Computed values

formula	space group	system	lab value	theory	remark	result
ReW$_2$S$_2$Se$_4$	No. 156	-	-	SevenNet-l3i5 (machine-learned potential)	doubtful: it includes the strain energy of another functional's geometry	formation energy per atom -0.47 eV per atom
Ta$_2$Nb$_4$FeIr	No. 6	-	-	BLYP	-	density of electronic states g(E) within roughly 0.2 eV on either side of the Fermi level 0.693 states/eV per atom
SnSe	P63mc	-	SnSe (α, Pnma): shear modulus = 16 GPa, Young's modulus = 39 GPa	rev-vdW-DF2	-	arithmetic mean of the Voigt and Reuss shear moduli 15.44 GPa; isotropic Young's modulus in the Voigt–Reuss–Hill (VRH) scheme 39.03 GPa; elastic stiffness constant C$_{11}$ 66.78 GPa; elastic stiffness constant C$_{12}$ 29.87 GPa; elastic stiffness constant C$_{13}$ 14.45 GPa; elastic stiffness constant C$_{33}$ 27.98 GPa
HfWCSi	R3m	-	-	DFT-r2SCAN	-	atomic volume 14.2 Å3/atom
Sr$_2$BiI	No. 166	-	-	DFT-r2SCAN	-	lattice parameter along the a axis 4.919 angstrom; length of lattice vector c 23.69 angstrom; volumetric mass density 5.130 g/cm3; mean nearest-neighbour (NN) spacing 3.385 angstrom
Mg2SiO4	P-3m1	-2.25% uniaxial strain along [1-100]	-	rigid-ion Morse (force field)	-	strain energy 1.978 meV/atom; uniaxial stress σ (positive in tension) -2.734 GPa
YFeB	P4/nmm	at 4 GPa	-	DFT-r2SCAN	doubtful: it relaxed to a cell whose proportions differ from the given one's by over 8%	atomic volume 15.2 Å3/atom
AgVF6	R-3	-	-	DFT-PBEsol	doubtful	harmonic average of the effective mass of holes over crystal directions 1.711 mₑ